Crystal	Symmetry	Theory	E_f [eV per atom]
TiMn3RuP4	P-1, No. 2	r2SCAN+rVV10	-0.7